{"formula": "Au8Zn2Sn", "sg": "C2/m", "xc": "optB88-vdW", "D(E) averaged from about 0.4 eV below to about 0.4 eV above E_F [states/eV per atom]": 0.266}
{"formula": "Ni2C", "sg": "I4/mcm", "xc": "HSE06", "remark": "doubtful", "D(E) averaged from about 0.4 eV below to about 0.4 eV above E_F [states/eV per atom]": 0.191}
{"formula": "CoCuSn2", "sg": "P-6m2", "xc": "r2SCAN", "volume [A^3/atom]": 18}
{"formula": "WCrO4", "sg": "Cmmm", "case": "(010) surface, 10.0 Å film", "xc": "HSE03", "remark": "not the ground state", "maximum local spin moment [μB]": 2.694}
{"formula": "Zn2Si2As3P", "sg": "C2", "xc": "PET-OMAD-S (machine-learned potential)", "volume [A^3/atom]": 21}
{"formula": "Pt", "sg": "I4/mmm", "case": "(110) surface, 7.1 Å film", "xc": "HSE06", "remark": "doubtful: it includes the strain energy of another functional's geometry", "specific surface energy [J m⁻²]": 1.6, "experiment": "Pt (phase not stated): mean surface energy 2.28 J/m² (at melting point)"}
{"formula": "InSbCl6", "sg": "P312", "case": "neutral Cl_i defect, periodic cell with 24 atoms", "xc": "r2SCAN+D3(BJ)", "total magnetization of the cell [μB]": 1, "maximum local spin moment [μB]": 0.468}
{"formula": "Ti6WIr5", "sg": "Cmmm", "case": "neutral V_Ir defect (site 2 of 3), 36-atom cell, chemical potentials of the pure elements", "xc": "PET-OMat-S (machine-learned potential)", "defect formation enthalpy ΔH_f [eV]": 2.3}
{"formula": "Pt8Ag", "sg": "P-31m", "case": "(10-10) surface, 8.3 Å film", "xc": "PBEsol", "WF [eV]": 5.4}
{"formula": "MgCdZn2O4", "sg": "Cmmm", "case": "Cl substituting for O (next to 2 Cd, 2 Mg and 2 Zn), 1 in 16", "xc": "r2SCAN", "energy of substitution [eV]": 3.8}
{"formula": "K2SrCd2O4", "sg": "C2/m", "case": "(010) surface, 7.4 Å film", "xc": "r2SCAN", "specific surface energy [J m⁻²]": 0.7}
{"formula": "TiSnS4", "sg": "Imma", "case": "(1 1 0) slab, thickness t = 7.5 Å", "xc": "PBEsol", "ionisation energy [eV]": 6.1}
{"formula": "Ti3WAl2", "sg": "P4/mmm", "case": "neutral Ti-on-W antisite, 24-atom cell", "xc": "r2SCAN", "average outward displacement of the defect's nearest neighbors [Å]": 0.021, "maximum host-atom displacement [Å]": 0.046}
{"formula": "Sr2CuO2Cl", "sg": "R-3m", "case": "N substituting for O, 1 in 8", "xc": "r2SCAN+D4", "energy of substitution [eV]": 4.9}
{"formula": "LaGa2Al2", "sg": "I4/mmm", "case": "Sr_La defect, site fraction 1/9", "xc": "PET-MAD-S 1.6 (machine-learned potential)", "energy of substitution [eV]": 0.6}
{"formula": "NaCl-type SnTe", "case": "W_Sn defect, site fraction 1/16", "xc": "PBEsol", "remark": "doubtful: the moment doesn't fit the electron count, so bands are partly filled on this k-mesh", "total magnetization of the cell [μB]": 2.518, "maximum local spin moment [μB]": 1.741}